* orthorhombic CoPO4 (Pca21, #29): r²SCAN+U hole effective mass along c 7.6 m_e, effective mass of holes in the b direction 19 m_e, hole effective mass along the a axis 32 m_e